Computed values

r2SCAN gives Ir<sub>8</sub>Co (#139) a nearest neighbours (Co–Ir) of 2.69 Å and a nearest neighbours (Ir–Ir) of 2.69 Å.

r²SCAN+rVV10 gives KCuThSe2S (Cmcm) a band centre from the valence band top (filled shells, Th 5f) of -1.37 eV, an electrons per atom (filled shells, Se 4p) of 4.7, a band centre from the valence band top (filled shells, Se 4p) of -2.00 eV, an electrons per atom (filled shells, S 3p) of 4.7 and a band centre from the valence band top (filled shells, S 3p) of -2.89 eV.

r2SCAN gives Gd<sub>5</sub>Si<sub>4</sub> (#62) a formation energy of -0.82 eV/atom.

r2SCAN predicts that Sn<sub>3</sub>Ga<sub>3</sub>Y<sub>2</sub> (#47) has a states at Fermi level with spin-orbit coupling of 0.41 per eV per atom.

r2SCAN gives ScKS<sub>4</sub> (#125) a field gradient Vzz (K) of -1.75 ×10²¹ V/m², a field gradient's asymmetry (K) of 0.00, a quadrupole coupling size (K) of 2.55 MHz, a highest NQR line (K) of 1.27 MHz, a field gradient Vzz (Sc) of 1.20 ×10²¹ V/m² and a field gradient's asymmetry (Sc) of 0.00.

r2SCAN gives Sc2Fe3Al (P63/mmc) a colour CIELAB (L*) of 79, a colour CIELAB (a*) of 0.00, a colour CIELAB (b*) of 0.00 and a colour CIELAB (C*) of 0.00.

r²SCAN+rVV10 gives ordered Cd<sub>0.5</sub>Zn<sub>0.5</sub>Te<sub>0.5</sub>Se<sub>0.5</sub> (#24) a distance to the next valence band of 0.00 eV.

r2SCAN gives AgCu<sub>3</sub>La<sub>2</sub>Ge<sub>4</sub> (#115) a mean interband ε2 from 800 to 2500 nm of 33.

r²SCAN+rVV10 gives Na2AgPSe4 (I-4) a distance to the next valence band of 0.54 eV.

r2SCAN gives AlCuAsO (#129) a net magnetic moment of 0.00 μB/atom.

r²SCAN+rVV10 predicts that RbK2Tl3Cl6 (C2/m) has a mean electron effective mass of 0.50 m_e.

r2SCAN predicts that Cu<sub>5</sub>MgLa (#62) has a mean Bader charge (La) of 1.38 e, a mean Bader charge (Mg) of 1.49 e and a mean Bader charge (Cu) of -0.58 e.

r2SCAN predicts that HfNb2Si2 (P4/mbm) (remark: metallic, and in good metals electrons carry most of the heat) has a bulk over shear modulus of 1.45, a longitudinal sound speed of 6.50 km/s, a transverse sound speed of 3.89 km/s, a mean sound speed of 4.31 km/s, a Debye temperature of 505 K and a minimum lattice thermal conductivity of 1.2 W/(m K).

r2SCAN predicts that Be<sub>3</sub>Co<sub>4</sub>B (#123) has an absorption of a small sphere in water (400 to 700 nm) of 16 μm²/μm³ and an absorption of a small sphere in water (700 to 1350 nm) of 7.5 μm²/μm³.

HSE06 predicts that Cs3Na2LaCl9 (P-3m1) has a calculated band gap of 0.00 eV.

r²SCAN+rVV10 gives Rh<sub>2</sub>Ba<sub>8</sub>F (#12) an elastic constant (C46) of 1.7 GPa.

r²SCAN+rVV10 predicts that C<sub>5</sub>H<sub>6</sub>ClN<sub>3</sub>O (#14) has an energy above hull of 252 meV/atom, a cohesive energy of 4.67 eV/atom and a density of 1.66 g/cm³.

r²SCAN+rVV10 gives U<sub>3</sub>PaRb<sub>3</sub>S<sub>8</sub> (#166) a volume of 30.0 Å³/atom.

r²SCAN+rVV10 predicts that Y<sub>2</sub>SmRb<sub>3</sub>S<sub>6</sub> (#12) has an electron density of states mass of 1.4 m_e, an effective density of conduction states at 300 K of 4e+19 per cm³, a distance to the next conduction band of 0.46 eV, a hole mass of 0.95 m_e, a hole density of states mass of 1.8 m_e and an effective density of valence states at 300 K of 6e+19 per cm³.

r²SCAN+rVV10 predicts that SrSe<sub>2</sub>F<sub>10</sub> (#15) has a bulk over shear modulus of 2.14, a longitudinal sound speed of 3.47 km/s, a transverse sound speed of 1.86 km/s, a mean sound speed of 2.08 km/s, a Debye temperature of 264 K and a minimum lattice thermal conductivity of 0.72 W/(m K).

r2SCAN predicts that Ru-99 Moessbauer spectrometry of Ag<sub>2</sub>RuMg<sub>8</sub> (#71) has an isomer shift against Ru metal (Ru) of -0.48 mm/s, a quadrupole coupling (Ru) of -0.30 mm/s, a field gradient Vzz (Ru) of -3.85 ×10²¹ V/m² and a field gradient's asymmetry (Ru) of 0.91.

r²SCAN+rVV10 gives C4H7N2O3PZn (P212121) a nearest neighbours (C–H) of 1.08 Å, a nearest neighbours (C–N) of 1.33 Å, a nearest neighbours (P–H) of 1.41 Å, a nearest neighbours (P–O) of 1.53 Å and a nearest neighbours (Zn–O) of 1.93 Å.

HSE06 predicts that Rb2SrTa2O7 (I4/mmm) has a calculated band gap of 3.61 eV.

r2SCAN predicts that Al<sub>2</sub>FeMn (#139) has a formation energy of -0.29 eV/atom.

r2SCAN predicts that CuZrSc (#107) has a states at the Fermi level per eV per atom of its element (Sc 3d) of 1.00, a states at the Fermi level per eV per atom of its element (Zr 4d) of 1.51 and a states at the Fermi level per eV per atom of its element (Cu 3d) of 0.14.

r²SCAN+U+rVV10 predicts that Tl2VI4Cl2 (C2/m) has a volume of 32.6 Å³/atom.

r²SCAN+U+rVV10 gives Mn<sub>2</sub>PbI<sub>8</sub> (#12) an electrons per atom (filled shells, Pb 6s) of 2.0, a band centre from the valence band top (filled shells, Pb 6s) of -6.94 eV, an electrons per atom (filled shells, Pb 6p) of 1.6, an electrons per atom (filled shells, Mn 3d) of 5.3, a band centre from the valence band top (filled shells, Mn 3d) of -3.86 eV and an electrons per atom (filled shells, I 5p) of 5.3.

r²SCAN+U gives PuScBa<sub>2</sub>O<sub>6</sub> (#225) an electrons per atom (filled shells, Ba 5p) of 5.9, a band centre from the valence band top (filled shells, Ba 5p) of -11.28 eV, an electrons per atom (filled shells, Sc 3d) of 1.2, a band centre from the valence band top (filled shells, Sc 3d) of -2.76 eV, an electrons per atom (filled shells, Pu 6d) of 1.7 and a band centre from the valence band top (filled shells, Pu 6d) of -3.16 eV.

r2SCAN predicts that ErZrSb (I4/mmm) has a formation energy of -0.91 eV/atom.

HSE06 gives Dion–Jacobson layered perovskite Ta<sub>2</sub>LaCsO<sub>7</sub> a calculated least direct gap of 4.07 eV, a calculated band gap with spin-orbit coupling of 3.84 eV and a calculated least direct gap with spin-orbit coupling of 4.02 eV.

r2SCAN gives NiMg<sub>4</sub>La (#51) a unscreened plasma energy of free electrons of 3.39 eV, a least unscreened plasma energy over polarisations of 2.77 eV, a lowest plasmon of 11.41 eV, a plasmonic quality −ε1/ε2 at 633 nm of 0.57, a sunlight absorbed by an opaque piece of 35 % and a daylight through a 10 nm film of 26 %.

r²SCAN+U predicts that NiSbO<sub>4</sub> (#74) has a formation energy of -1.21 eV/atom.